Relaxed structures from a DFT study of interstitial Hf inside the layer in free-standing monolayer 1T-HfSe2

They can include metastable forms and reference structures, such as a clean host or a free molecule. Learned potentials proposed many of the starting structures, and made any amorphous part.

A slab (Hf37Se72, charge +2), relaxed in r2SCAN+rVV10:
109
Lattice="22.5286 0 0 -11.2643 19.5103 0 0 0 19" pbc="T T F"
Se 20.297 1.446 7.546
Se 11.4 16.856 7.543
Se 16.771 1.194 7.841
Se 9.418 13.926 7.84
Se 3.754 17.39 7.849
Se 7.59 17.389 7.775
Se 13.111 1.123 7.943
Se -1.888 7.605 7.914
Se 1.891 7.58 7.939
Se 16.841 7.599 7.947
Se -3.767 10.832 7.9
Se 0.014 10.845 7.885
Se 3.783 10.825 7.902
Se 7.527 10.792 7.946
Se 15.001 10.784 7.946
Se -5.622 14.072 7.91
Se -1.864 14.099 7.883
Se 1.899 14.102 7.859
Se 5.672 14.065 7.851
Se -3.754 17.358 7.934
Se 0.003 17.374 7.898
Se 9.365 1.107 7.98
Se 0.044 4.312 8.04
Se 11.22 4.333 8.012
Se 14.968 4.365 7.969
Se 18.714 4.435 7.957
Se 5.64 7.557 7.984
Se 9.362 7.551 8.014
Se 13.103 7.565 7.994
Se 11.263 10.78 7.969
Se 13.198 13.988 7.954
Se -7.508 17.393 8.036
Se 5.559 1.076 8.099
Se 3.711 4.278 8.102
Se 7.445 4.3 8.068
Hf 10.677 19.171 8.205
Se 1.648 0.953 8.45
Hf 18.631 0.113 9.254
Hf 9.413 16.077 9.252
Hf 5.655 16.273 9.325
Hf -1.873 9.797 9.447
Hf -3.716 12.99 9.445
Hf 0.025 13.021 9.424
Hf 3.769 13.025 9.416
Hf 1.899 16.262 9.414
Hf 11.265 0.001 9.503
Hf 14.976 0.013 9.468
Hf 16.818 3.324 9.519
Hf -1.963 3.401 9.503
Hf 3.767 6.548 9.541
Hf -3.802 6.587 9.499
Hf -0.022 6.608 9.486
Hf -5.631 9.756 9.499
Hf 1.892 9.795 9.455
Hf 5.632 9.755 9.507
Hf -7.461 12.924 9.497
Hf 11.288 12.902 9.518
Hf 7.498 12.963 9.469
Hf -9.301 16.111 9.497
Hf -5.553 16.187 9.48
Hf -1.836 16.251 9.45
Hf -3.709 19.499 9.536
Hf 9.366 3.25 9.594
Hf 13.101 3.26 9.553
Hf 7.497 6.487 9.596
Hf 11.241 6.49 9.583
Hf 14.982 6.521 9.554
Hf 9.373 9.717 9.555
Hf 13.139 9.714 9.554
Hf 5.61 3.239 9.683
Hf 1.853 3.432 9.748
Hf -7.365 19.399 9.746
Se 9.617 18.56 10.549
Hf 0.588 0.341 10.792
Se 3.82 15.214 10.942
Se 7.558 15.237 10.904
Se 5.709 18.438 10.905
Se 18.773 2.12 10.964
Se -1.935 5.524 11.046
Se -0.001 8.73 11.036
Se -1.84 11.945 11.009
Se 1.902 11.96 10.996
Se 5.626 11.955 11.029
Se -7.448 15.075 11.042
Se -3.704 15.146 11.031
Se 0.044 15.179 10.994
Se 11.223 15.2 10.961
Se 1.902 18.406 11.026
Se 11.265 2.137 11.107
Se 15.022 2.155 11.068
Se 13.133 5.413 11.12
Se 16.889 5.44 11.087
Se -3.737 8.726 11.052
Se 3.737 8.719 11.066
Se 7.484 8.686 11.11
Se 11.255 8.666 11.121
Se 15.034 8.68 11.099
Se -5.576 11.912 11.05
Se 9.377 11.933 11.069
Se 13.156 11.906 11.086
Se -1.845 18.388 11.061
Se 3.674 2.12 11.229
Se 7.512 2.12 11.157
Se 5.592 5.445 11.16
Se 9.369 5.408 11.15
Se 1.845 5.582 11.165
Se -5.506 18.318 11.16
Se -0.135 2.656 11.457
Se -9.033 18.066 11.452

A slab (Hf37Se72, charge +2, net moment 2 μB), relaxed in r2SCAN+rVV10:
109
Lattice="22.5286 0 0 -11.2643 19.5103 0 0 0 19" pbc="T T F"
Se 20.299 1.429 7.5
Se 11.388 16.872 7.505
Se 7.6 17.396 7.733
Se 16.749 1.201 7.792
Se 9.416 13.907 7.792
Se 1.882 14.094 7.803
Se 5.669 14.051 7.788
Se 3.737 17.396 7.789
Se 13.091 1.14 7.931
Se -1.876 7.585 7.913
Se -3.773 10.829 7.893
Se 0.002 10.826 7.862
Se 3.785 10.801 7.875
Se 7.533 10.769 7.931
Se -5.634 14.093 7.914
Se -1.888 14.1 7.863
Se -0.019 17.389 7.876
Se 9.354 1.126 8.015
Se 14.963 4.369 7.97
Se 18.746 4.404 7.963
Se 5.653 7.539 8.014
Se 1.898 7.557 7.959
Se 13.102 7.565 8.014
Se 16.851 7.591 7.958
Se 11.266 10.775 7.97
Se 15 10.798 7.959
Se 13.188 14.032 7.963
Se -3.772 17.376 7.96
Se 0.08 4.296 8.06
Se 7.447 4.3 8.131
Se 11.212 4.34 8.052
Se 9.364 7.541 8.051
Se -7.504 17.432 8.061
Se 5.57 1.091 8.157
Se 3.731 4.28 8.156
Hf 10.691 19.185 8.246
Se 1.706 0.986 8.463
Hf 18.583 0.116 9.205
Hf 9.393 16.039 9.205
Hf 5.63 16.259 9.241
Hf 14.955 0.018 9.427
Hf -1.89 9.783 9.445
Hf 1.877 9.787 9.432
Hf 7.493 12.945 9.426
Hf -3.737 12.982 9.445
Hf 0.009 13.013 9.381
Hf 3.753 13.015 9.353
Hf -1.851 16.243 9.433
Hf 1.883 16.254 9.354
Hf 11.265 0.001 9.503
Hf -1.886 3.269 9.5
Hf 16.842 3.335 9.489
Hf -3.773 6.536 9.5
Hf -0.044 6.593 9.512
Hf -5.631 9.754 9.501
Hf 5.633 9.756 9.502
Hf 11.309 12.918 9.49
Hf -7.488 12.972 9.501
Hf -9.373 16.236 9.501
Hf -5.576 16.176 9.512
Hf 13.116 3.269 9.572
Hf 11.256 6.499 9.623
Hf 15.003 6.529 9.557
Hf 3.773 6.569 9.577
Hf 9.388 9.726 9.571
Hf 13.156 9.728 9.557
Hf -3.691 19.494 9.579
Hf 9.382 3.258 9.652
Hf 7.512 6.497 9.651
Hf 5.635 3.254 9.762
Hf 1.874 3.475 9.795
Hf -7.32 19.396 9.797
Se 9.561 18.53 10.535
Hf 0.572 0.336 10.751
Se 7.537 15.234 10.846
Se 5.696 18.421 10.847
Se 18.77 2.079 10.941
Se 3.819 15.212 10.874
Se 11.186 15.216 10.941
Se 15.037 2.136 11.044
Se -1.922 5.479 11.038
Se -3.734 8.713 11.042
Se -0.001 8.737 11.032
Se -5.586 11.919 11.043
Se -1.837 11.946 10.988
Se 1.901 11.971 10.952
Se 5.614 11.974 10.99
Se 9.368 11.956 11.044
Se -7.48 15.106 11.039
Se -3.699 15.142 11.033
Se 0.053 15.172 10.953
Se 1.911 18.386 10.991
Se 11.284 2.123 11.13
Se 13.154 5.412 11.141
Se 16.9 5.418 11.088
Se 3.733 8.744 11.073
Se 7.481 8.712 11.129
Se 11.263 8.686 11.141
Se 15.039 8.682 11.109
Se 13.142 11.927 11.088
Se -1.826 18.371 11.074
Se 7.527 2.117 11.216
Se 9.384 5.418 11.201
Se 5.596 5.462 11.215
Se 1.851 5.606 11.209
Se -5.486 18.31 11.21
Se 3.663 2.116 11.269
Se -0.121 2.646 11.5
Se -9.04 18.085 11.496

A slab (Hf37Se72), relaxed in r2SCAN+rVV10:
109
Lattice="22.5286 0 0 -11.2643 19.5103 0 0 0 19" pbc="T T F"
Se 20.278 1.378 7.476
Se 11.33 16.858 7.477
Se 7.493 17.329 7.7
Se 16.751 1.169 7.766
Se 9.386 13.92 7.777
Se 5.631 14.038 7.823
Se 3.709 17.364 7.819
Se 13.095 1.116 7.908
Se 14.986 4.362 7.92
Se 18.796 4.375 7.941
Se -1.852 7.58 7.934
Se 16.881 7.594 7.941
Se -3.759 10.838 7.92
Se -0.001 10.828 7.911
Se 3.76 10.808 7.907
Se 7.515 10.783 7.918
Se 11.268 10.801 7.93
Se 15.014 10.825 7.946
Se -5.628 14.117 7.94
Se -1.888 14.094 7.912
Se 1.868 14.084 7.865
Se -0.026 17.361 7.904
Se 9.362 1.106 7.979
Se 0.098 4.288 8.049
Se 11.233 4.339 7.983
Se 1.884 7.562 7.974
Se 5.639 7.557 7.982
Se 9.374 7.563 7.988
Se 13.122 7.58 7.959
Se 13.185 14.089 7.951
Se -3.776 17.359 7.976
Se 5.589 1.092 8.122
Se 3.742 4.293 8.121
Se 7.467 4.313 8.058
Se -7.503 17.449 8.053
Hf 10.807 19.236 8.197
Se 1.789 1.033 8.453
Hf 18.635 0.067 9.168
Hf 9.379 16.103 9.179
Hf 5.632 16.259 9.293
Hf 14.977 0.005 9.418
Hf 16.883 3.295 9.429
Hf -0.005 13.004 9.447
Hf 3.748 13.011 9.415
Hf 7.493 12.97 9.429
Hf 11.295 12.975 9.441
Hf 1.878 16.251 9.412
Hf 11.26 -0.001 9.49
Hf -1.812 3.144 9.495
Hf 13.133 3.26 9.51
Hf -0.03 6.539 9.546
Hf 11.267 6.506 9.543
Hf 15.024 6.52 9.499
Hf 18.782 6.483 9.485
Hf 9.389 9.745 9.52
Hf -5.63 9.757 9.495
Hf -1.892 9.759 9.485
Hf 1.875 9.768 9.475
Hf 5.63 9.753 9.497
Hf 13.158 9.752 9.505
Hf -3.759 12.992 9.487
Hf 15.005 13.026 9.495
Hf -1.868 16.25 9.474
Hf -9.449 16.372 9.504
Hf 9.384 3.257 9.574
Hf 3.763 6.539 9.56
Hf 7.513 6.498 9.576
Hf -5.616 16.214 9.552
Hf -3.72 19.499 9.56
Hf 5.627 3.249 9.694
Hf 1.877 3.407 9.782
Hf -7.374 19.429 9.784
Se 9.532 18.514 10.473
Hf 0.514 0.291 10.74
Se 18.763 2.048 10.92
Se 3.795 15.2 10.931
Se 7.533 15.226 10.858
Se 11.155 15.229 10.932
Se 5.688 18.424 10.852
Se 15.044 2.149 11.003
Se -1.922 5.423 11.03
Se 16.894 5.392 11.042
Se -3.751 8.683 11.041
Se -5.618 11.919 11.045
Se -1.86 11.932 11.029
Se 1.891 11.95 11.007
Se 5.629 11.957 11.008
Se 9.382 11.953 11.015
Se -7.528 15.136 11.038
Se 0.032 15.173 11.005
Se 1.907 18.409 11
Se 11.29 2.148 11.079
Se 9.398 5.425 11.123
Se 13.155 5.415 11.073
Se -0.008 8.71 11.062
Se 3.752 8.729 11.076
Se 7.504 8.702 11.086
Se 11.268 8.682 11.079
Se 15.023 8.672 11.067
Se 13.118 11.934 11.052
Se -3.722 15.149 11.066
Se -1.826 18.396 11.073
Se 7.554 2.143 11.163
Se 5.632 5.469 11.164
Se 1.879 5.587 11.201
Se -5.484 18.347 11.204
Se 3.761 2.172 11.271
Se -0.062 2.643 11.513
Se -8.998 18.136 11.524

A slab (Hf37Se72, net moment 2 μB), relaxed in r2SCAN+rVV10:
109
Lattice="22.5286 0 0 -11.2643 19.5103 0 0 0 19" pbc="T T F"
Se 20.287 1.407 7.493
Se 11.364 16.852 7.503
Se 7.539 17.354 7.727
Se 16.759 1.178 7.794
Se 9.401 13.921 7.813
Se 5.651 14.047 7.826
Se 3.728 17.375 7.818
Se 13.098 1.122 7.917
Se 14.978 4.366 7.942
Se 18.758 4.401 7.939
Se -1.865 7.59 7.919
Se 16.863 7.599 7.941
Se -3.763 10.838 7.911
Se 0.005 10.834 7.89
Se 3.775 10.813 7.903
Se 7.523 10.784 7.932
Se -5.629 14.101 7.935
Se -1.883 14.097 7.894
Se 1.881 14.091 7.855
Se -0.015 17.37 7.9
Se 9.362 1.111 7.991
Se 0.089 4.294 8.049
Se 11.226 4.34 8.002
Se 1.894 7.566 7.955
Se 5.645 7.555 7.994
Se 9.37 7.558 8.009
Se 13.113 7.577 7.984
Se 11.268 10.794 7.961
Se 15.007 10.812 7.952
Se 13.189 14.045 7.963
Se -3.769 17.364 7.964
Se 5.573 1.088 8.126
Se 3.731 4.281 8.122
Se 7.461 4.309 8.079
Se -7.501 17.436 8.065
Hf 10.738 19.199 8.223
Se 1.719 0.989 8.478
Hf 18.624 0.082 9.203
Hf 9.383 16.087 9.217
Hf 5.635 16.261 9.297
Hf 14.974 0.012 9.431
Hf 0.008 13.011 9.428
Hf 3.756 13.015 9.407
Hf 7.497 12.963 9.449
Hf 1.884 16.256 9.403
Hf 11.265 0.001 9.498
Hf -1.875 3.25 9.487
Hf 13.121 3.263 9.532
Hf 16.857 3.312 9.463
Hf -3.765 6.523 9.487
Hf 15.008 6.523 9.523
Hf -0.03 6.568 9.513
Hf 9.386 9.733 9.549
Hf 13.153 9.737 9.536
Hf -5.632 9.757 9.498
Hf -1.887 9.775 9.465
Hf 1.88 9.779 9.46
Hf 5.633 9.755 9.507
Hf 11.297 12.944 9.489
Hf -7.499 12.991 9.509
Hf -3.743 12.989 9.473
Hf -5.592 16.2 9.531
Hf -1.856 16.249 9.464
Hf -9.391 16.267 9.508
Hf 9.381 3.256 9.598
Hf 3.769 6.549 9.561
Hf 7.51 6.497 9.602
Hf 11.258 6.5 9.574
Hf -3.708 19.5 9.565
Hf 5.631 3.251 9.707
Hf 1.882 3.423 9.784
Hf -7.357 19.429 9.793
Se 9.549 18.523 10.517
Hf 0.533 0.305 10.768
Se 18.767 2.077 10.93
Se 3.804 15.205 10.926
Se 7.535 15.232 10.883
Se 5.694 18.426 10.872
Se 15.036 2.148 11.031
Se -1.926 5.466 11.035
Se -3.743 8.699 11.045
Se -0.006 8.717 11.043
Se -1.85 11.935 11.016
Se 1.894 11.954 10.998
Se 5.62 11.958 11.017
Se 0.038 15.173 10.998
Se 11.179 15.218 10.951
Se 1.905 18.403 11.006
Se 11.283 2.141 11.098
Se 9.388 5.418 11.149
Se 13.151 5.413 11.104
Se 16.894 5.41 11.06
Se 3.741 8.726 11.079
Se 7.492 8.697 11.108
Se 11.264 8.677 11.115
Se 15.031 8.673 11.086
Se -5.598 11.913 11.055
Se 9.375 11.946 11.052
Se 13.133 11.922 11.081
Se -7.492 15.112 11.056
Se -3.713 15.146 11.053
Se -1.831 18.39 11.079
Se 7.539 2.134 11.182
Se 5.614 5.462 11.182
Se 1.861 5.587 11.191
Se -5.491 18.333 11.202
Se 3.726 2.155 11.273
Se -0.102 2.65 11.488
Se -9.015 18.103 11.507

A slab (Hf37Se72, net moment 4 μB), relaxed in r2SCAN+rVV10:
109
Lattice="22.5286 0 0 -11.2643 19.5103 0 0 0 19" pbc="T T F"
Se 20.296 1.42 7.513
Se 11.376 16.867 7.508
Se 16.753 1.192 7.81
Se 9.409 13.912 7.805
Se 1.889 14.098 7.822
Se 5.666 14.061 7.816
Se 3.746 17.388 7.817
Se 7.592 17.391 7.766
Se 13.1 1.131 7.928
Se -1.877 7.592 7.907
Se -3.768 10.831 7.896
Se 0.007 10.835 7.87
Se 3.783 10.815 7.888
Se 7.529 10.779 7.926
Se 15.004 10.799 7.95
Se -5.627 14.088 7.903
Se -1.877 14.099 7.869
Se -3.759 17.367 7.946
Se -0.006 17.38 7.888
Se 9.367 1.12 7.987
Se 11.221 4.336 8.025
Se 14.969 4.368 7.968
Se 18.743 4.405 7.961
Se 9.366 7.548 8.024
Se 1.896 7.571 7.951
Se 5.653 7.551 7.988
Se 13.107 7.566 7.991
Se 16.855 7.593 7.953
Se 11.267 10.778 7.964
Se 13.187 14.028 7.954
Se -7.501 17.418 8.046
Se 5.575 1.086 8.114
Se 0.069 4.306 8.051
Se 3.727 4.286 8.116
Se 7.454 4.303 8.095
Hf 10.672 19.168 8.274
Se 1.703 0.985 8.429
Hf 18.576 0.113 9.239
Hf 9.385 16.03 9.235
Hf 5.629 16.257 9.295
Hf 14.949 0.015 9.447
Hf 1.881 9.79 9.441
Hf 7.488 12.939 9.444
Hf -3.729 12.983 9.45
Hf 0.017 13.017 9.403
Hf 3.756 13.016 9.385
Hf -1.845 16.244 9.438
Hf 1.886 16.255 9.386
Hf 11.266 0.001 9.503
Hf -1.89 3.278 9.503
Hf 16.839 3.337 9.498
Hf -3.774 6.539 9.5
Hf 14.996 6.529 9.548
Hf -0.042 6.599 9.505
Hf 13.152 9.722 9.545
Hf -5.631 9.756 9.497
Hf -1.886 9.79 9.452
Hf 5.634 9.757 9.502
Hf 11.309 12.914 9.493
Hf -7.488 12.972 9.495
Hf -9.371 16.232 9.496
Hf -5.571 16.175 9.501
Hf 9.381 3.257 9.62
Hf 13.113 3.267 9.564
Hf 7.511 6.496 9.62
Hf 11.251 6.495 9.599
Hf 3.78 6.575 9.56
Hf 9.386 9.722 9.561
Hf -3.682 19.496 9.557
Hf 5.638 3.255 9.712
Hf 1.882 3.484 9.766
Hf -7.308 19.398 9.762
Se 9.568 18.529 10.57
Hf 0.6 0.348 10.727
Se 3.813 15.208 10.911
Se 7.542 15.227 10.888
Se 11.199 15.206 10.948
Se 5.694 18.427 10.89
Se 18.768 2.095 10.954
Se -1.921 5.484 11.042
Se -3.738 8.713 11.045
Se -0.003 8.734 11.035
Se -5.589 11.918 11.043
Se -1.842 11.945 11.008
Se 1.9 11.963 10.979
Se 5.615 11.962 11.017
Se -7.476 15.105 11.037
Se -3.703 15.142 11.031
Se 0.044 15.175 10.979
Se 1.901 18.392 11.018
Se 11.275 2.132 11.117
Se 15.027 2.146 11.055
Se 13.146 5.414 11.131
Se 16.895 5.425 11.093
Se 3.737 8.735 11.078
Se 7.485 8.699 11.116
Se 11.261 8.679 11.129
Se 15.036 8.682 11.1
Se 9.373 11.941 11.051
Se 13.145 11.919 11.089
Se -1.833 18.379 11.076
Se 3.671 2.118 11.237
Se 7.52 2.123 11.188
Se 9.38 5.415 11.182
Se 5.6 5.451 11.189
Se 1.857 5.602 11.196
Se -5.486 18.317 11.191
Se -0.11 2.648 11.492
Se -9.028 18.09 11.485

A slab (Hf37Se72, charge +1, net moment 1 μB), relaxed in r2SCAN+rVV10:
109
Lattice="22.5286 0 0 -11.2643 19.5103 0 0 0 19" pbc="T T F"
Se 20.29 1.414 7.495
Se 11.368 16.859 7.492
Se 7.539 17.358 7.706
Se 16.757 1.184 7.788
Se 9.403 13.919 7.791
Se 5.651 14.043 7.806
Se 1.877 14.09 7.837
Se 3.724 17.381 7.804
Se 13.094 1.127 7.923
Se 14.976 4.365 7.95
Se -1.865 7.584 7.929
Se -3.765 10.834 7.91
Se 0.003 10.828 7.89
Se 3.773 10.804 7.893
Se 7.523 10.777 7.926
Se -5.63 14.103 7.929
Se -1.886 14.098 7.89
Se -0.021 17.375 7.891
Se 9.356 1.114 8
Se 11.223 4.338 8.019
Se 18.762 4.399 7.955
Se 5.642 7.546 8.002
Se 1.892 7.558 7.969
Se 9.368 7.551 8.02
Se 13.112 7.571 7.989
Se 16.864 7.594 7.953
Se 11.267 10.788 7.952
Se 15.008 10.809 7.954
Se 13.19 14.049 7.957
Se -3.773 17.369 7.969
Se 5.571 1.092 8.149
Se 0.091 4.291 8.064
Se 3.732 4.278 8.149
Se 7.456 4.306 8.097
Se -7.502 17.444 8.064
Hf 10.744 19.206 8.217
Se 1.719 0.991 8.496
Hf 18.628 0.086 9.19
Hf 9.389 16.089 9.193
Hf 5.638 16.262 9.267
Hf 14.976 0.011 9.424
Hf 0.007 13.011 9.416
Hf 3.757 13.016 9.387
Hf 7.498 12.964 9.427
Hf 1.886 16.255 9.385
Hf 11.265 0 9.499
Hf -1.872 3.245 9.499
Hf 13.12 3.262 9.542
Hf 16.856 3.311 9.468
Hf -3.765 6.522 9.499
Hf 15.01 6.523 9.532
Hf -0.03 6.569 9.53
Hf 9.385 9.732 9.545
Hf 13.154 9.738 9.534
Hf -5.632 9.757 9.5
Hf -1.888 9.774 9.466
Hf 1.881 9.779 9.457
Hf 5.633 9.755 9.501
Hf 11.296 12.943 9.47
Hf -7.5 12.991 9.501
Hf -3.744 12.988 9.467
Hf -5.591 16.199 9.531
Hf -1.855 16.25 9.456
Hf -9.393 16.271 9.499
Hf 9.38 3.256 9.613
Hf 3.768 6.547 9.575
Hf 7.509 6.495 9.615
Hf 11.259 6.501 9.585
Hf -3.71 19.5 9.574
Hf 5.628 3.249 9.733
Hf 1.876 3.421 9.806
Hf -7.361 19.424 9.807
Se 9.548 18.52 10.503
Hf 0.527 0.299 10.783
Se 5.695 18.419 10.849
Se 18.768 2.067 10.933
Se 3.809 15.206 10.903
Se 7.534 15.234 10.851
Se 11.174 15.221 10.936
Se 15.039 2.141 11.029
Se -1.925 5.462 11.042
Se -3.743 8.703 11.046
Se -0.002 8.723 11.049
Se -5.598 11.918 11.047
Se -1.847 11.941 11.011
Se 1.897 11.96 10.981
Se 5.623 11.965 11
Se 9.374 11.953 11.032
Se -7.496 15.113 11.043
Se -3.71 15.147 11.049
Se 0.043 15.174 10.98
Se 1.91 18.398 10.998
Se 11.287 2.136 11.107
Se 13.152 5.413 11.109
Se 16.895 5.408 11.069
Se 3.742 8.734 11.076
Se 7.493 8.706 11.11
Se 11.264 8.683 11.111
Se 15.031 8.678 11.09
Se 13.131 11.928 11.072
Se -1.828 18.385 11.075
Se 7.543 2.129 11.194
Se 9.39 5.421 11.164
Se 5.615 5.467 11.195
Se 1.861 5.591 11.21
Se -5.489 18.327 11.21
Se 3.726 2.151 11.293
Se -0.104 2.647 11.503
Se -9.017 18.095 11.508

A slab (Hf37Se72, charge +1, net moment 3 μB), relaxed in r2SCAN+rVV10:
109
Lattice="22.5286 0 0 -11.2643 19.5103 0 0 0 19" pbc="T T F"
Se 20.292 1.417 7.509
Se 11.376 16.861 7.517
Se 16.752 1.19 7.818
Se 9.409 13.911 7.827
Se 1.889 14.097 7.843
Se 5.667 14.059 7.83
Se 3.746 17.386 7.827
Se 7.594 17.388 7.776
Se 13.103 1.129 7.932
Se -1.88 7.594 7.908
Se 1.894 7.572 7.94
Se -3.769 10.833 7.901
Se 0.004 10.836 7.874
Se 3.785 10.818 7.894
Se 7.531 10.785 7.939
Se -5.63 14.086 7.918
Se -1.879 14.097 7.877
Se -3.762 17.363 7.947
Se -0.005 17.378 7.894
Se 9.368 1.118 7.992
Se 0.069 4.302 8.041
Se 11.223 4.339 8.022
Se 14.971 4.367 7.967
Se 18.74 4.404 7.956
Se 5.654 7.556 7.992
Se 9.369 7.552 8.025
Se 13.108 7.571 8.001
Se 16.853 7.595 7.951
Se 11.267 10.784 7.976
Se 15.002 10.801 7.957
Se 13.184 14.027 7.968
Se 5.572 1.081 8.11
Se 3.724 4.284 8.107
Se 7.454 4.304 8.086
Se -7.505 17.417 8.05
Hf 10.68 19.172 8.262
Se 1.701 0.981 8.434
Hf 18.582 0.11 9.238
Hf 9.386 16.037 9.245
Hf 5.628 16.256 9.305
Hf 1.878 9.787 9.442
Hf 0.012 13.014 9.411
Hf 3.754 13.014 9.397
Hf -1.85 16.243 9.445
Hf 1.884 16.255 9.396
Hf 11.265 0 9.503
Hf 14.955 0.016 9.455
Hf -1.889 3.274 9.495
Hf 16.843 3.333 9.498
Hf -3.773 6.536 9.495
Hf 15.001 6.528 9.547
Hf -0.043 6.591 9.494
Hf 3.774 6.569 9.547
Hf -5.631 9.756 9.501
Hf -1.888 9.784 9.453
Hf 5.632 9.756 9.506
Hf 7.491 12.944 9.462
Hf 11.308 12.92 9.511
Hf -7.49 12.974 9.507
Hf -3.735 12.983 9.458
Hf -9.373 16.237 9.506
Hf -5.578 16.177 9.505
Hf 9.384 3.256 9.614
Hf 13.117 3.267 9.56
Hf 7.512 6.499 9.615
Hf 11.254 6.498 9.597
Hf 9.388 9.727 9.567
Hf 13.154 9.727 9.553
Hf -3.688 19.494 9.55
Hf 5.64 3.256 9.704
Hf 1.88 3.475 9.758
Hf -7.315 19.401 9.763
Se 9.569 18.533 10.564
Hf 0.589 0.343 10.735
Se 3.811 15.208 10.924
Se 7.544 15.229 10.901
Se 5.696 18.432 10.896
Se 18.771 2.094 10.952
Se -1.92 5.483 11.035
Se -3.738 8.709 11.046
Se -0.003 8.726 11.031
Se -1.844 11.94 11.005
Se 1.896 11.959 10.986
Se 5.613 11.957 11.019
Se -7.475 15.107 11.047
Se -3.707 15.143 11.038
Se 0.042 15.172 10.986
Se 11.197 15.211 10.962
Se 1.899 18.395 11.015
Se 11.272 2.133 11.113
Se 15.029 2.149 11.058
Se 13.147 5.414 11.129
Se 16.896 5.425 11.085
Se 3.734 8.727 11.072
Se 7.481 8.694 11.117
Se 11.263 8.676 11.133
Se 15.035 8.678 11.103
Se -5.589 11.915 11.052
Se 9.373 11.94 11.068
Se 13.147 11.918 11.095
Se -1.837 18.382 11.074
Se 3.668 2.121 11.229
Se 7.52 2.124 11.179
Se 9.378 5.414 11.166
Se 5.597 5.451 11.179
Se 1.856 5.6 11.179
Se -5.487 18.32 11.186
Se -0.112 2.651 11.484
Se -9.027 18.093 11.491

A slab (Hf37Se72, charge +2), relaxed in HSE06:
109
Lattice="22.623 0 0 -11.3115 19.5921 0 0 0 19" pbc="T T F"
Se 20.396 1.456 7.522
Se 11.461 16.933 7.524
Se 7.627 17.464 7.719
Se 16.84 1.208 7.802
Se 9.468 13.979 7.804
Se 5.701 14.115 7.787
Se 1.9 14.159 7.799
Se 3.762 17.471 7.787
Se 13.152 1.141 7.929
Se 18.8 4.453 7.947
Se -1.893 7.626 7.908
Se 1.906 7.592 7.943
Se 7.565 10.82 7.929
Se -3.79 10.874 7.889
Se 0.011 10.878 7.852
Se 3.804 10.85 7.867
Se -5.654 14.141 7.913
Se -1.887 14.164 7.854
Se -3.785 17.447 7.947
Se -0.014 17.461 7.869
Se 9.389 1.124 8.008
Se 11.256 4.354 8.044
Se 15.024 4.388 7.97
Se 5.669 7.569 8.006
Se 9.399 7.572 8.044
Se 13.151 7.593 8.015
Se 16.907 7.628 7.951
Se 11.313 10.818 7.973
Se 15.059 10.83 7.953
Se 13.256 14.055 7.952
Se 0.062 4.321 8.057
Se 3.73 4.286 8.15
Se 7.472 4.314 8.119
Se -7.539 17.484 8.061
Se 5.577 1.087 8.151
Hf 10.742 19.262 8.191
Se 1.665 0.961 8.489
Hf 18.712 0.113 9.204
Hf 9.454 16.148 9.206
Hf 5.677 16.339 9.253
Hf 15.038 0.013 9.423
Hf -1.882 9.837 9.429
Hf 1.899 9.835 9.428
Hf -3.734 13.044 9.432
Hf 7.531 13.016 9.423
Hf 0.024 13.075 9.376
Hf 3.784 13.078 9.353
Hf -1.845 16.32 9.432
Hf 1.906 16.33 9.354
Hf 11.312 0 9.497
Hf 16.89 3.338 9.501
Hf -1.968 3.411 9.497
Hf -3.817 6.612 9.498
Hf -0.024 6.635 9.492
Hf -5.656 9.796 9.5
Hf 5.656 9.796 9.496
Hf -7.494 12.98 9.502
Hf 11.335 12.958 9.505
Hf -9.342 16.182 9.501
Hf -5.578 16.255 9.498
Hf 9.406 3.262 9.64
Hf 13.157 3.272 9.564
Hf 7.529 6.515 9.639
Hf 11.288 6.517 9.618
Hf 15.046 6.548 9.566
Hf 3.782 6.576 9.57
Hf 9.413 9.758 9.565
Hf 13.194 9.756 9.568
Hf -3.726 19.579 9.574
Hf 5.636 3.254 9.742
Hf 1.86 3.446 9.794
Hf -7.399 19.479 9.795
Se 9.647 18.632 10.513
Hf 0.571 0.331 10.815
Se 7.58 15.305 10.847
Se 5.733 18.505 10.846
Se 18.85 2.109 10.938
Se 1.914 12.021 10.948
Se 3.839 15.278 10.874
Se 11.25 15.271 10.942
Se 15.096 2.145 11.049
Se -1.944 5.538 11.047
Se -3.747 8.763 11.046
Se 0.001 8.775 11.023
Se -5.595 11.965 11.048
Se -1.838 12 10.981
Se 5.643 12.022 10.986
Se -3.711 15.204 11.027
Se 0.057 15.238 10.95
Se 1.923 18.468 10.987
Se 11.326 2.131 11.126
Se 13.197 5.429 11.141
Se 16.965 5.451 11.086
Se 7.508 8.742 11.125
Se 11.3 8.714 11.143
Se 15.101 8.718 11.11
Se 3.747 8.774 11.064
Se 9.404 12 11.052
Se 13.204 11.966 11.09
Se -7.488 15.139 11.052
Se -1.839 18.451 11.067
Se 7.55 2.122 11.208
Se 9.412 5.434 11.194
Se 5.612 5.478 11.206
Se 1.845 5.615 11.193
Se -5.527 18.384 11.196
Se 3.686 2.129 11.279
Se -0.148 2.661 11.476
Se -9.083 18.135 11.478
